Simulation summary

formula, symmetry, case, functional, remark, result
monoclinic GaY4LaSe4, Cm, -, r2SCAN meta-GGA, doubtful: it includes the strain energy of another functional's geometry, formation energy from the elements -1.85 eV/atom
MgSiO3 ilmenite, -, "Ir on the Mg site (Ir_Mg), 1 in 14", DFT-LDA, doubtful: it includes the strain energy of another functional's geometry, substitutional energy 8.76 eV
triclinic Ga2La8Si, P-1, "neutral vacant La site (Vac_La) (next to 1 Ga, 3 La and 2 Si), 33-atom cell", r2SCAN meta-GGA, -, DOS within ~0.4 eV of E_F 0.998 states/eV per atom
tetragonal Ga2CaSiN4(100) slab, I-42m, 9.8 Å film, DFT (PBEsol), -, conduction band minimum below the vacuum level 4.85 eV
rhombohedral Tl2SrO2, R-3m, "two-dimensional structure, 1 layer", r2SCAN+D4, -, IP 5.34 eV
tetragonal In4Ag3Ba, P4/mmm, "Cs on the Ba site (Cs_Ba), 1 in 4", WC, -, DOS within ~0.4 eV of E_F 0.431 states/eV per atom
monoclinic HfSTe, P21/m, -, rVV10, -, DOS within ~0.4 eV of E_F 0.149 states/eV per atom
orthorhombic HgCu2SiTe2S2, Fmm2, -, r2SCAN meta-GGA, -, "energy of mixing ΔE_mix (reference states: Cu2HgSiTe4 and Cu2HgSiS4, both in space group I-42m) 46.02 meV per atom"
tetragonal Cu4Sc3Y, P4/mmm, "neutral vacant Sc site (Vac_Sc) (site 3 of 3), 32-atom cell, from the pure elements", HSE06 hybrid DFT, doubtful: it includes the strain energy of another functional's geometry, ΔE_f 2.93 eV
Pd(111) slab, -, 13.4 Å film, r2SCAN meta-GGA, -, DOS within ~0.2 eV of E_F 2.211 states/eV per atom
tetragonal Ga2Ni2Ca, P4/nmm, -, DFT (PBEsol), -, frequency of the lowest Γ-point optical mode (negative values denote imaginary frequencies) 59.69 cm-1
hexagonal Al2C, P63/mmc, "Hg on the Al site (Hg_Al), 1 in 36", optB88-vdW, -, DOS within ~0.4 eV of E_F 0.084 states/eV per atom